First-principles data

According to r2SCAN+rVV10 with HSE06 band edges, MgF$_{2}$(110) [P4$_{2}$/mnm]/Sc$_{2}$Si$_{2}$O$_{7}$(010) [C2/m] has a valence band offset E$_{v}$(MgF$_{2}$) − E$_{v}$(Sc$_{2}$Si$_{2}$O$_{7}$) of -2.64 eV and a conduction band offset E$_{c}$(MgF$_{2}$) − E$_{c}$(Sc$_{2}$Si$_{2}$O$_{7}$) of 0.604 eV.
According to r2SCAN+rVV10 with HSE06 band edges, K$_{2}$SnCl$_{6}$(100) [Fm$\bar{3}$m]/SnO$_{2}$(100) [P4$_{2}$/mnm], fit 2 has a valence band offset E$_{v}$(K$_{2}$SnCl$_{6}$) − E$_{v}$(SnO$_{2}$) of 0.749 eV and a conduction band offset E$_{c}$(K$_{2}$SnCl$_{6}$) − E$_{c}$(SnO$_{2}$) of 1.59 eV.